Calculated properties

ωB97M-V/SMD//B3LYP-D4 gives the aqueous reaction HF + Si(OH)3(Si(OH)3) → SiH(OH)3 + SiF(OH)3 (1 molar in pure water, molecules treated as undissociated, explicit solvent omitted) (remark: checked against only a few measurements; the continuum hydrates HF too weakly) a reaction Gibbs energy Δ_rG at 25 °C of -177.5 kJ/mol and a ΔE_rxn (electronic) of -167.4 kJ/mol. ωB97M-V/SMD//B3LYP-D4 predicts that the aqueous reaction Si(OH)3(SiH2CH3) + H2O2 → Si(OH)3(OSiH2CH3) + H2O (undissociated molecules at 1 mol/L in pure water, no explicit solvent) (remark: checked against only a few measurements) has a reaction Gibbs energy Δ_rG at 25 °C of -559.7 kJ/mol and a ΔE_rxn (electronic) of -577.3 kJ/mol.